DFT results

Formula	Space group	Method	Remark	Energy of mixing from Mg2GeSiN4 and Mg2SnSiN4 in the Pc structure [meV/atom]
Ge1 Mg4 N8 Si2 Sn1	P1	GGA-PBE	doubtful: it includes the strain energy of another functional's geometry	1.223